DFT results

With rVV10, we obtain for CS14 in R-3m (at 6 GPa) a lowest optical phonon at the zone centre (negative if imaginary) of 38.24 cm⁻¹. Calculations on Rb2BaCd2O4 in C2/m with r²SCAN yield a static dielectric constant of 10.6. With PET-OMAD-S (machine-learned potential), we obtain for GeSi9 in Imm2 a formation energy of 0.00 eV per atom. With PBEsol, we obtain for Y3AgZn2 in P4/mmm a resistivity times mean free path, ρλ (in the basal plane) of 16.07 10⁻¹⁶ Ω m², a resistivity times mean free path, ρλ (along c) of 20.20 10⁻¹⁶ Ω m², a Poisson's ratio (Hill average) of 0.291, a longitudinal speed of sound in a polycrystal of 4.248 km/s, a transverse speed of sound in a polycrystal of 2.305 km/s and an elastic Debye temperature of 272.7 K.